{"compound": "troilite (FeS)", "space_group": "P-62c", "method": "HSE06", "calculated E_gap [eV]": 2.34, "measured": "band gap 0.1 eV (p-type)"}